DFT results

When Sr₂GaPN₄ (space group P4mm) is calculated with PBE, the theoretical bandgap is 0.00 eV.
We ran rSCAN on Ga2Al2Sb3As (space group Fmm2) and found that its theoretical bandgap is 0.56 eV.